DFT results

[HISS] GaAl2N3 (space group I-4m2), (100) surface, film thickness 6.3 Å: ionization energy = 6.9 eV
[DFT (r2SCAN)] Cu2CdSiS3Te (space group Cm), Bi substituting for S (site 1 of 2), 1 in 12: substitution energy E_sub = 2.7 eV
[DFT (r2SCAN)] AgGeAsO5 (space group C2/c), neutral vacant As site (Va_As), 32-atom supercell, elemental reference states (remark: doubtful): E_f = 7.9 eV
[DFT (LDA)] Ba2Au3Si (space group Pmm2), neutral O interstitial defect (O_i), 24 atoms per supercell: DOS near E_F (about ±0.4 eV) = 0.419 states/eV per atom
[BEEF-vdW] Mg6MnGa2, (10-10) film, ca. 14 Å thick, in the ordered crystal's own setting, outermost Ga sites occupied by In: work function Φ = 4.0 eV
[HSE12s] M-type LuTaO4 (space group C2/c), Al substituting for Ta, 1 in 4 (remark: doubtful): theoretical largest energy gap near the Fermi level = 2.897 eV
[DFT (r2SCAN)] La5Ga4Al (space group P4/mmm): theoretical energy band gap = 0.0 eV
[DFT (LDA)] Al5As2Sb3 (space group Cm) (remark: doubtful: it includes the strain energy of another functional's geometry): E_form = -0.3 eV atom⁻¹